Simulation summary

Q: What does HSE06 give for O on Se's site in rock-salt PbSe in Fm-3m (remark: this method missed its lab check)?
A: The only stable charge is 0.00 e.

Task: estimate the DD-RSH-CAM result for a N dopant on a P site in Al3InP4 in P-43m, no. 215 (chemically ordered alloy).
Answer: only stable charge 0.00 e

Task: estimate the HSE06 result for a Cd dopant on a Zn site in MgSe2Zn in P-4m2, no. 115 (chemically ordered alloy).
Answer: only stable charge 0.00 e

Task: estimate the HSE06 result for a P dopant on a Sb site in BiSbTe3 in P2/m, no. 10 (chemically ordered alloy) (remark: this method missed its lab check).
Answer: only stable charge 0.00 e